crystal & symmetry & system & method & result \\
\hline
BaTl$_{2}$Sb & P4/mmm & wavelength: 633, thickness: 10 & PBEsol & minimum principal-axis plasma energy ħω_p,min 3.82 eV; reflectance at 633 nm 64 %; localized surface plasmon resonance quality factor −ε$_{1}$/ε$_{2}$ at 633 nm 0.44; lightness index L* 85; a* 0.00; CIE b* 1 \\
CaZnGa & P-6m2 & wavelength: 574, thickness: 10 & PBEsol & minimum principal-axis plasma energy ħω_p,min 4.19 eV; reflectance at 574 nm 62 %; localized surface plasmon resonance quality factor −ε$_{1}$/ε$_{2}$ at 574 nm 0.82; lightness index L* 82; a* 2; CIE b* 15 \\
MgZnGa & P4/nmm & wavelength: 633, thickness: 10 & PBEsol & minimum principal-axis plasma energy ħω_p,min 4.89 eV; reflectance at 633 nm 68 %; localized surface plasmon resonance quality factor −ε$_{1}$/ε$_{2}$ at 633 nm 0.04; lightness index L* 88; a* -1; CIE b* -6 \\
WI$_{2}$F$_{6}$ & Fmm2 & - & r²SCAN & minimum principal-axis plasma energy ħω_p,min 0.04 eV; total solar absorptance of a smooth, flat surface 71 %; localized surface plasmon resonance quality factor −ε$_{1}$/ε$_{2}$ at 633 nm 0.00; reflectance at 633 nm 14 %; polarization-dependent reflectance difference (633 nm) 24 points \\
LuCoNi3P2 & Pmn21 & wavelength: 633, thickness: 10 & r²SCAN & minimum principal-axis plasma energy ħω_p,min 1.51 eV; ω$_{p}$,mid/ω$_{p}$,max (principal values) 0.93; reflectance at 633 nm 56 %; localized surface plasmon resonance quality factor −ε$_{1}$/ε$_{2}$ at 633 nm 0.24; lightness index L* 77; a* 1 \\
CsCl-type PdAl & - & - & r2SCAN+rVV10 & minimum principal-axis plasma energy ħω_p,min 8.31 eV; total solar absorptance of a smooth, flat surface 24 %; localized surface plasmon resonance quality factor −ε$_{1}$/ε$_{2}$ at 532 nm 0.43; reflectance at 532 nm 33 %; T$_{vis}$ (daylight, 10 nm thick film) 77 %; polarization-dependent reflectance difference (532 nm) 0 points \\
fluorite-type PtGa2 & Fm-3m & wavelength: 633, thickness: 10 & PBEsol & minimum principal-axis plasma energy ħω_p,min 8.26 eV; ω$_{p}$,mid/ω$_{p}$,max (principal values) 1; reflectance at 633 nm 80 %; localized surface plasmon resonance quality factor −ε$_{1}$/ε$_{2}$ at 633 nm 2.01; lightness index L* 85; a* 3 \\
Li2Y3O5 & C2/m & wavelength: 633, thickness: 200 & PBEsol & minimum principal-axis plasma energy ħω_p,min 1.98 eV; energy width ΔE of the transparent range above the lowest plasmon resonance 2.83 eV; reflectance at 633 nm 36 %; localized surface plasmon resonance quality factor −ε$_{1}$/ε$_{2}$ at 633 nm 0.00; lightness index L* 52; a* 19 \\
Sr$_{3}$Pd$_{3}$GeP$_{2}$ & P-62m & wavelength: 633, thickness: 10 & r²SCAN & minimum principal-axis plasma energy ħω_p,min 2.65 eV; energy width ΔE of the transparent range above the lowest plasmon resonance 0.00 eV; reflectance at 633 nm 52 %; localized surface plasmon resonance quality factor −ε$_{1}$/ε$_{2}$ at 633 nm 0.57; lightness index L* 75; a* 3 \\
KNaSn & P6$_{3}$/mmc & wavelength: 1064, thickness: 10 & PBEsol & minimum principal-axis plasma energy ħω_p,min 2.15 eV; reflectance at 1064 nm 50 %; localized surface plasmon resonance quality factor −ε$_{1}$/ε$_{2}$ at 1064 nm 1.65; lightness index L* 85; a* -6; CIE b* 8 \\
BaTaO$_{3}$ & Pm-3m & wavelength: 496, thickness: 200 & r²SCAN & minimum principal-axis plasma energy ħω_p,min 4.84 eV; ω$_{p}$,mid/ω$_{p}$,max (principal values) 1; energy width ΔE of the transparent range above the lowest plasmon resonance 0.06 eV; reflectance at 496 nm 17 %; localized surface plasmon resonance quality factor −ε$_{1}$/ε$_{2}$ at 496 nm 0.00; lightness index L* 53 \\
Zr$_{2}$SeS$_{2}$ & Immm & - & r²SCAN & minimum principal-axis plasma energy ħω_p,min 2.60 eV; total solar absorptance of a smooth, flat surface 52 %; T$_{vis}$ (daylight, 200 nm thick film) 1 % \\
ScHfN$_{2}$ & I4$_{1}$/amd & - & r²SCAN & minimum principal-axis plasma energy ħω_p,min 6.45 eV; total solar absorptance of a smooth, flat surface 24 %; localized surface plasmon resonance quality factor −ε$_{1}$/ε$_{2}$ at 633 nm 6.98; reflectance at 633 nm 90 %; T$_{vis}$ (daylight, 10 nm thick film) 90 %; polarization-dependent reflectance difference (633 nm) 4 points \\
ZrSiO & P4/nmm & - & r²SCAN & minimum principal-axis plasma energy ħω_p,min 1.06 eV; total solar absorptance of a smooth, flat surface 51 %; localized surface plasmon resonance quality factor −ε$_{1}$/ε$_{2}$ at 633 nm 0.00; reflectance at 633 nm 38 % \\
Li3Sn & Fm-3m & wavelength: 555, thickness: 10 & PBEsol & minimum principal-axis plasma energy ħω_p,min 5.84 eV; ω$_{p}$,mid/ω$_{p}$,max (principal values) 1; energy width ΔE of the transparent range above the lowest plasmon resonance 0.58 eV; reflectance at 555 nm 12 %; localized surface plasmon resonance quality factor −ε$_{1}$/ε$_{2}$ at 555 nm 0.00; lightness index L* 46 \\
Na$_{8}$Ga$_{26}$N$_{25}$ & P3m1 & wavelength: 633, thickness: 10 & r²SCAN & minimum principal-axis plasma energy ħω_p,min 0.00 eV; ω$_{p}$,mid/ω$_{p}$,max (principal values) 1; energy width ΔE of the transparent range above the lowest plasmon resonance 1.01 eV; reflectance at 633 nm 10 %; localized surface plasmon resonance quality factor −ε$_{1}$/ε$_{2}$ at 633 nm 0.00; lightness index L* 28 \\
ZrSiS & P4/nmm & wavelength: 827, thickness: 10 & r²SCAN & minimum principal-axis plasma energy ħω_p,min 1.07 eV; ω$_{p}$,mid/ω$_{p}$,max (principal values) 1; reflectance at 827 nm 45 %; localized surface plasmon resonance quality factor −ε$_{1}$/ε$_{2}$ at 827 nm 0.00; lightness index L* 73; a* -1 \\
ScTiIr$_{5}$P$_{2}$ & P4/mmm & wavelength: 450, thickness: 10 & PBEsol & minimum principal-axis plasma energy ħω_p,min 2.63 eV; reflectance at 450 nm 62 %; localized surface plasmon resonance quality factor −ε$_{1}$/ε$_{2}$ at 450 nm 0.10; lightness index L* 82; a* 0.00; CIE b* 0.00 \\
NbMo$_{2}$Al & P4$_{2}$/mmc & wavelength: 633, thickness: 10 & PBEsol & minimum principal-axis plasma energy ħω_p,min 2.87 eV; reflectance at 633 nm 58 %; localized surface plasmon resonance quality factor −ε$_{1}$/ε$_{2}$ at 633 nm 0.00; lightness index L* 80; a* 1; CIE b* -2 \\
NaSrNiGe & Cmcm & - & r²SCAN & minimum principal-axis plasma energy ħω_p,min 2.08 eV; total solar absorptance of a smooth, flat surface 37 %; localized surface plasmon resonance quality factor −ε$_{1}$/ε$_{2}$ at 633 nm 0.88; reflectance at 633 nm 59 %; T$_{vis}$ (daylight, 10 nm thick film) 56 %; polarization-dependent reflectance difference (633 nm) 11 points \\
RbRh2H7 & Cmmm & - & r2SCAN+rVV10 & minimum principal-axis plasma energy ħω_p,min 2.12 eV; total solar absorptance of a smooth, flat surface 53 %; localized surface plasmon resonance quality factor −ε$_{1}$/ε$_{2}$ at 1064 nm 0.67; reflectance at 1064 nm 54 %; T$_{vis}$ (daylight, 10 nm thick film) 63 %; polarization-dependent reflectance difference (1064 nm) 53 points \\
LaAc$_{2}$Bi$_{3}$Te$_{2}$ & I4/mmm & wavelength: 633, thickness: 10 & PBEsol & minimum principal-axis plasma energy ħω_p,min 1.41 eV; reflectance at 633 nm 37 %; localized surface plasmon resonance quality factor −ε$_{1}$/ε$_{2}$ at 633 nm 0.00; lightness index L* 70; a* -5; CIE b* -1 \\
In$_{4}$SiP & P-3m1 & wavelength: 532, thickness: 10 & PBEsol & minimum principal-axis plasma energy ħω_p,min 4.70 eV; reflectance at 532 nm 80 %; localized surface plasmon resonance quality factor −ε$_{1}$/ε$_{2}$ at 532 nm 1.70; lightness index L* 92; a* 0.00; CIE b* 3 \\
Y$_{5}$In$_{3}$ & P6$_{3}$/mcm & wavelength: 633, thickness: 10 & r²SCAN & minimum principal-axis plasma energy ħω_p,min 1.60 eV; reflectance at 633 nm 58 %; localized surface plasmon resonance quality factor −ε$_{1}$/ε$_{2}$ at 633 nm 0.26; lightness index L* 77; a* 4; CIE b* 12 \\